When the exit-channel complex of the gas-phase SiF3CH2CH3 + Zn(C2H5)2 → SiF2(CH2CH3)2 + Zn(C2H5)F ligand exchange (multiplicity = 1) is calculated with ωB97X-D3(BJ), the r(Zn–F) for the bond made in the reaction is 1.79 Å and the Mayer bond order for the zinc–fluorine bond established in the course of the reaction is 0.70.